{"compound": "HfSnO4", "space_group": "I41md", "system": "at 15 GPa", "method": "r2SCAN", "calculated band gap [eV]": 3.62}
{"compound": "MnCoSeTe", "space_group": "P3m1", "method": "PBEsol", "net moment [μB/atom]": 0.77}
{"compound": "Pb3ZnSnS5", "space_group": "I4mm", "method": "PET-MAD-S 1.6 (machine-learned potential)", "volume [Å³/atom]": 25.4}
{"compound": "CaRuO2Se", "space_group": "P4/mmm", "method": "PBE", "density [g/cm³]": 5.146, "mean distance to the nearest neighbour [Å]": 2.259, "lattice constant a [Å]": 3.914, "lattice constant c [Å]": 5.311, "mean distance from the Se site to its 6 nearest neighbours [Å]": 2.730}
{"compound": "AuCl", "space_group": "P63/mmc", "method": "PET-OMat-S (machine-learned potential)", "remark": "without LO-TO splitting", "top optical phonon [cm-1]": 109}
{"compound": "ordered W0.5Mo0.5O3", "space_group": "P21/m", "system": "+3% uniaxial strain along [001]", "method": "PBE", "volume [Å³/atom]": 14.7}
{"compound": "TiN", "space_group": "Fm-3m", "system": "on the lattice of HfN", "method": "PBE", "density of states within about 0.2 eV of the Fermi level [states/eV per atom]": 0.546, "mean Fermi velocity [10⁵ m/s]": 5.776}
{"compound": "Hf5Zr2N7", "space_group": "C2/m", "system": "at 9 GPa", "method": "PBE", "lattice constant a [Å]": 13.89, "lattice constant b [Å]": 3.178, "lattice constant c [Å]": 7.818, "density [g/cm³]": 12.17, "mean distance to the nearest neighbour [Å]": 2.233, "shortest distance from Hf to its first shell of neighbours [Å]": 2.212}